Calculated properties

compound & symmetry & theory & V/N [Å3/atom] \\
\hline
Rb$_3$KI$_4$ & Cmmm & SOGGA11-X & 48.5 \\